HSE06//r2SCAN+rVV10 predicts that the removal of one surface atom as AlCl3(g) on initially clean (0001) facet of α-phase Al2O3 with HCl adsorbed to a surface density of 5.1 × 10¹⁴ molecules/cm² (simulation cell with a 1.37 nm² cross-section parallel to the surface) (remark: not checked against measurements; an upper bound) has a removal energy of the most easily removed site found, with surface species providing any ligands of 5.22 eV.

r2SCAN+rVV10 predicts that the removal of one surface atom as AlF3(g) on initially clean Al(110) after adsorption of 17.8 F atoms per nm² (simulation cell with a 0.90 nm² cross-section parallel to the surface) (remark: not checked against measurements; a rebuilt layer, which a real surface needn't reach; an upper bound) has a removal energy of the most easily removed site found, with surface species providing any ligands of 4.24 eV.